First-principles data

Crystal, Symmetry, Method, Remark, Result
tetragonal NbNi2Si2, I4/mmm, HSE06, -, volume 12.7 Å³ per atom
trigonal Mo2S3Se, P3m1, RPA@r2SCAN, doubtful: it includes the strain energy of another functional's geometry, formation enthalpy -0.96 eV/atom